DFT results

formula; space group; case; method; remark; result; observed
palladium ditelluride; P-3m1; -; DFT (PBEsol); -; lowest zone-centre optic mode frequency (negative when imaginary) 75.94 cm-1; -
HfGe2TaO8; C222; -; DFT (PBE); -; calculated band gap 0.00 eV; -
Li2MnFeO4; I-4m2; uniaxial strain ∥ [110]: +2%, transverse dimensions constant; DFT (PBE); -; "mean NN distance 2.013 Å; shortest bond length from Li to its first coordination sphere 2.060 Å; largest Li–ligand distance in the first coordination shell 2.248 Å"; -
BaPbZr2O6; Pmm2; -; DFT (PBEsol); -; bulk modulus 145 GPa; -
PdMg2; Fm-3m; -; rev-vdW-DF2; -; lowest zone-centre optic mode frequency (negative when imaginary) 192.8 cm-1; -
β-antimony dioxide; -; uniaxial strain ∥ [100]: +3%, transverse dimensions constant; HSE06@PBE; -; calculated band gap 3.17 eV; unstrained SbO2 (phase not stated): optical gap 2.95 eV (UV spectroscopy)
YPd3N2I2; Cc; (001) in-plane biaxial strain of -4.5%; SevenNet-l3i5 (machine-learned potential); -; mean atomic volume 21.8 A^3/atom; -
beta-gallium mononitride; -; P = 4.5 GPa; GW (G0W0 from PBE); -; calculated smallest valence-to-conduction band gap at the same k-point 2.654 eV; GaN (zincblende, F-43m) at ambient pressure: band gap 3.3 eV (0 K)
BaAl2ZrO6; Imm2; -; DFT (PBE); -; "lattice parameter a 5.521 Å; cell length b 7.611 Å; lattice parameter c 5.372 Å; D_calc 5.569 g/cm^3; mean NN distance 2.009 Å"; -
NiAs-type aluminum monophosphide; P6_3/mmc; -; DFT (PBEsol); -; mean atomic volume 15.9 A^3/atom; -
simple cubic elemental tin; -; -; DFT (PBEsol); -; "D_calc 7.073 g/cm^3; mean NN distance 3.032 Å; lattice parameter a 3.032 Å; mean bond length between the Sn site and its 6 nearest neighbours 3.032 Å"; Sn (white tin (tetragonal), I41/amd): density 7.31 g/cm³
Fe3Pt3PdNi5; Pm; ε_[100] = +1.5%, uniaxial; DFT (PBE); -; "largest Fe–ligand distance in the first coordination shell 2.871 Å; average strain perpendicular to the loading direction -0.475 %"; -
Ga3PAs2; Pmm2; (100) in-plane biaxial strain of +1%; GFN1-xTB (tight binding); -; "energy difference ΔE with respect to the unstrained lattice 1.710 meV atom⁻¹; average in-plane stress (σ_xx + σ_yy)/2 (tensile > 0) 1.179 GPa"; -
Ge2SiC; P3m1; +3% biaxial strain in the (0001) plane, other dimensions held; DFT (r2SCAN); doubtful; near-Fermi-level density of states (DOS, window half-width ≈ 0.2 eV) 0.086 states/eV per atom; -
SnZrSe3Te; P2_1/m; -; PBE+D3(BJ); -; heat of formation -0.75 eV/atom; -
HfNb2MoN4; Cm; ε_[001] = -1.5%, uniaxial; PET-MAD-S 1.6 (machine-learned potential); -; mean atomic volume 10.6 A^3/atom; -
PbCaTi2O6; P4/mmm; P = 4.5 GPa; DFT (PBEsol); -; "lattice parameter a 3.849 Å; lattice parameter c 7.708 Å; D_calc 6.382 g/cm^3; mean NN distance 2.072 Å; shortest bond length from Ti to its first coordination sphere 1.889 Å; largest Ti–ligand distance in the first coordination shell 1.965 Å"; -
Cd2CrGe2; Imm2; cell parameters taken from Hg2CrGe2; DFT (PBEsol); -; "near-Fermi-level density of states (DOS, window half-width ≈ 0.2 eV) 0.381 states/eV per atom; electron spin polarization in an energy window around E_F 22.60 %; max. atomic spin moment m_s 3.329 μ_B"; -
MnRhCd2; Fm-3m; at 4.5 GPa; DFT (PBE); -; "lattice parameter a 6.418 Å; D_calc 9.614 g/cm^3; mean NN distance 2.779 Å; shortest bond length from Cd to its first coordination sphere 2.779 Å; largest Cd–ligand distance in the first coordination shell 2.779 Å; ΔV/V_0 -3.830 %"; -
ordered TiSe0.5S0.5; P-6m2; -; DFT (PBE); -; heat of formation -1.26 eV/atom; -
theta-aluminum(III) oxide; -; -; revPBE+D3(BJ); -; directionally averaged hole effective mass (harmonic mean) 3.773 m0; -
SrPbTi2O6; I-42m; -; MACE-MPA-0 (machine-learned potential); -; mean atomic volume 12.4 A^3/atom; -
ruthenium monosilicide; P6_3/mmc; wurtzite-type initial configuration; PET-OMat-S (machine-learned potential); -; energy per atom referenced to the P213 structure 604.2 meV atom⁻¹; -
wurtzite carborundum; -; -; DFT (PBE); -; lowest zone-centre optic mode frequency (negative when imaginary) 255.6 cm-1; -